DFT results

1. amorphous mixed oxide of indium, gallium and zinc in the atomic proportions 1:4:1, O atom (bonded to 3 Ga; 3.41 Å from the defect) at an O vacancy holding one H (charge -1; as H on metal; the missing O was bonded to 3 Ga; nearest metals Ga at 1.7 Å, Ga at 1.7 Å, Ga at 1.7 Å, Ga at 3.5 Å and Ga at 3.7 Å): r2SCAN meta-GGA (remark: such values missed their lab check; a learned potential made the glass; metals trap two of the electrons, and in HSE06 such forms are almost never as stable as charge +1) ¹⁷O C_Q -4.29 MHz, EFG tensor asymmetry 0.56
2. amorphous mixed oxide of indium, gallium and zinc in the atomic proportions 3:1:1, O atom (bonded to 2 In, 1 Ga and 1 Zn; 3.47 Å from the defect) at an O vacancy (charge +2; the missing O was bonded to 3 In and 1 Zn; nearest metals In at 2.2 Å, In at 2.4 Å, Zn at 2.7 Å, In at 2.7 Å and Zn at 2.9 Å): LAK on r2SCAN geometries (remark: such values missed their lab check; a learned potential made the glass; the sign means little, as η is near 1) ¹⁷O C_Q 1.97 MHz
3. In-Zn-O in the amorphous phase (In:Zn at. ratio 2:1), O atom (bonded to 4 In; 2.48 Å from the defect) at interstitial H (charge -1; as H on metal; nearest metals In at 1.7 Å, Zn at 1.8 Å, In at 2.1 Å, In at 3.3 Å and In at 3.4 Å): LAK on r2SCAN geometries (remark: such values missed their lab check; a learned potential made the glass; usually not the lowest form at this charge) ¹⁷O C_Q -1.40 MHz
4. amorphous In-Ga-Zn oxide (In:Ga:Zn = 4:1:1), O atom (bonded to 4 In; 2.79 Å from the defect) at an O vacancy (charge +2; the missing O was bonded to 2 In and 1 Ga; nearest metals In at 2.5 Å, Ga at 2.6 Å, In at 2.6 Å, In at 3.2 Å and In at 3.5 Å): HSE06 on r2SCAN geometries (remark: such values missed their lab check; a learned potential made the glass) ¹⁷O C_Q -2.57 MHz
5. Ga-Zn-O in the amorphous phase (Ga:Zn at. ratio 5:1), O atom (bonded to 3 Ga; to 4 Ga without the defect; 2.25 Å from the defect) at an O vacancy (charge +2; the missing O was bonded to 3 Ga; nearest metals Ga at 2.0 Å, Ga at 2.1 Å, Ga at 2.7 Å, Ga at 2.7 Å and Zn at 3.2 Å): HSE06 on r2SCAN geometries (remark: such values missed their lab check; a learned potential made the glass) ¹⁷O C_Q 5.32 MHz
6. amorphous mixed oxide of indium, gallium and zinc in the atomic proportions 1:1:4, O atom (bonded to 1 In and 3 Zn at 1.95 to 2.08 Å), quenched sample no. 5, free of defects: HSE06 on r2SCAN geometries (remark: such values missed their lab check; a learned potential made the glass) ¹⁷O C_Q -2.35 MHz
7. In-Zn-O in the amorphous phase (In:Zn at. ratio 1:3), O atom (bonded to 1 In and 2 Zn at 1.94 to 2.09 Å), quenched sample no. 7, free of defects: HSE06 on r2SCAN geometries (remark: such values missed their lab check; a learned potential made the glass) ¹⁷O C_Q -4.98 MHz
8. amorphous Ga-Zn oxide (Ga:Zn = 1:1), O atom (bonded to 2 Ga and 1 Zn; 3.01 Å from the defect) at interstitial H (charge -1; as a hydroxyl; nearest metals Zn at 2.5 Å, Ga at 2.5 Å, Zn at 2.5 Å, Ga at 2.6 Å and Ga at 3.0 Å): HSE06 on r2SCAN geometries (remark: such values missed their lab check; a learned potential made the glass; metals trap two of the electrons; includes a lasting rearrangement of the glass) ¹⁷O C_Q 6.22 MHz
9. amorphous Ga-Zn oxide (Ga:Zn = 2:1), O atom (bonded to 1 Ga and 2 Zn; 3.09 Å from the defect) at interstitial H (charge -1; as a hydroxyl; nearest metals Ga at 2.4 Å, Ga at 2.4 Å, Ga at 2.6 Å, Ga at 2.9 Å and Ga at 3.0 Å): LAK on r2SCAN geometries (remark: such values missed their lab check; a learned potential made the glass; metals trap two of the electrons; includes a lasting rearrangement of the glass) ¹⁷O C_Q 4.87 MHz
10. In-Ga-O in the amorphous phase (In:Ga at. ratio 2:1), O atom (bonded to 2 In and 1 Ga; to 3 In and 1 Ga without the defect; 2.14 Å from the defect) at an O vacancy (charge +2; the missing O was bonded to 2 In and 1 Ga; nearest metals Ga at 2.1 Å, In at 2.3 Å, In at 2.4 Å, In at 3.4 Å and In at 3.6 Å): r2SCAN meta-GGA (remark: such values missed their lab check; a learned potential made the glass) ¹⁷O C_Q 3.93 MHz, EFG tensor asymmetry 0.53
11. In-Zn-O in the amorphous phase (In:Zn at. ratio 1:5), O atom (bonded to 2 In and 2 Zn; 3.62 Å from the defect) at an O vacancy holding one H (charge -1; as H on metal; the missing O was bonded to 1 In and 3 Zn; nearest metals Zn at 1.8 Å, Zn at 2.0 Å, Zn at 2.2 Å, In at 2.7 Å and Zn at 3.0 Å): r2SCAN meta-GGA (remark: such values missed their lab check; a learned potential made the glass; it may ionize in a larger cell; metals trap two of the electrons, and in HSE06 such forms are almost never as stable as charge +1; includes a lasting rearrangement of the glass; the sign means little, as η is near 1) ¹⁷O C_Q 1.63 MHz, EFG tensor asymmetry 0.95
12. amorphous In-Ga oxide (In:Ga = 1:5), O atom (bonded to 2 In and 1 Ga at 1.90 to 2.21 Å), defect-free, quenched sample 5: r2SCAN meta-GGA (remark: such values missed their lab check; a learned potential made the glass; the sign means little, as η is near 1) ¹⁷O C_Q 5.30 MHz, EFG tensor asymmetry 0.95
13. In-Zn-O in the amorphous phase (In:Zn at. ratio 5:1), O atom (bonded to 3 In and 1 Zn; 3.01 Å from the defect) at an O vacancy (charge +2; the missing O was bonded to 2 In and 1 Zn; nearest metals Zn at 2.1 Å, In at 2.5 Å, In at 2.5 Å, Zn at 2.6 Å and In at 3.4 Å): LAK on r2SCAN geometries (remark: such values missed their lab check; a learned potential made the glass) ¹⁷O C_Q 2.85 MHz
14. amorphous mixed oxide of indium, gallium and zinc in the atomic proportions 2:1:3, O atom (bonded to 2 In and 2 Zn at 2.00 to 2.19 Å), quenched sample no. 7, free of defects: HSE06 on r2SCAN geometries (remark: such values missed their lab check; a learned potential made the glass) ¹⁷O C_Q -3.23 MHz
15. amorphous mixed oxide of indium, gallium and zinc in the atomic proportions 2:3:1, O atom (bonded to 3 In and 1 Ga; to 2 In and 1 Ga without the defect; 2.48 Å from the defect) at an O vacancy holding one H (charge -1; as H on metal; the missing O was bonded to 1 In, 2 Ga and 1 Zn; nearest metals Ga at 1.6 Å, Ga at 1.8 Å, Zn at 2.5 Å, In at 2.8 Å and Ga at 3.3 Å): LAK on r2SCAN geometries (remark: such values missed their lab check; a learned potential made the glass; metals trap two of the electrons, and in HSE06 such forms are almost never as stable as charge +1) ¹⁷O C_Q 3.14 MHz
16. Ga-Zn-O in the amorphous phase (Ga:Zn at. ratio 1:2), O atom (bonded to 1 Ga and 2 Zn; to 1 Ga and 3 Zn without the defect; 1.85 Å from the defect) at an O vacancy (charge +2; the missing O was bonded to 2 Ga and 2 Zn; nearest metals Zn at 2.1 Å, Ga at 2.5 Å, Ga at 2.6 Å, Ga at 2.6 Å and Zn at 2.7 Å): HSE06 on r2SCAN geometries (remark: such values missed their lab check; a learned potential made the glass) ¹⁷O C_Q 5.15 MHz